Calculated properties

When the neutral H_i defect in GaBaNaF6 [P312] (supercell size: 27 atoms) is calculated with HSE (remark: doubtful: two programs disagree under PBEsol), the maximum local spin moment is 0.849 Bohr magnetons.
We ran r²SCAN+D3(BJ) on a sheet of Sn3V2S10 [C2/m] (1 ML) and found that its maximum local spin moment is 1.086 Bohr magnetons.
We ran r²SCAN+rVV10 on the Cr_Ta defect in tantalum(V) oxide [Pmmn] (dopant: Cr, 25%) (remark: doubtful: differences from other cells or methods may come from unequal k-meshes, smearings or other settings) and found that its maximum local spin moment is 0.892 Bohr magnetons.
We ran LDA on a neutral Sn vacancy in Cs2SnHgBr6 [Fm-3m] (40-atom cell) and found that its maximum local spin moment is 0.000 Bohr magnetons.
When Co2CdF6 [P-31m] is calculated with r²SCAN+rVV10, the maximum local spin moment is 2.692 Bohr magnetons.
We ran GGA-PBEsol on a (1 0 0)-oriented EuFCl surface [P4/nmm] (4.0 Å slab) and found that its maximum local spin moment is 6.757 Bohr magnetons.
We ran HSE on a (1 1 0)-oriented Heusler GaCo2Ta surface (6.2 Å slab) (remark: doubtful) and found that its maximum local spin moment is 1.594 Bohr magnetons.
When a (0 1 0)-oriented strontium iron niobate surface [P21/c] (8.3 Å slab) is calculated with r²SCAN (remark: not the ground state), the maximum local spin moment is 4.045 Bohr magnetons.
We ran HSEsol on NiCu2O3 [Pmmn] (remark: not the ground state) and found that its maximum local spin moment is 1.729 Bohr magnetons.
When IrRb2CsO4 [I-4m2] is calculated with HLE16, the maximum local spin moment is 0.888 Bohr magnetons.
When a (0 0 1)-oriented TaTiO4 surface [P2/c] (5.0 Å slab) is calculated with r²SCAN+SOC, the maximum local spin moment is 0.506 Bohr magnetons and the largest single-atom μ_orb (magnitude) is 0.052 Bohr magnetons.
We ran r²SCAN on a (0 0 1)-oriented CrLaF6 surface [Fm-3m] (12.6 Å slab) and found that its maximum local spin moment is 2.539 Bohr magnetons.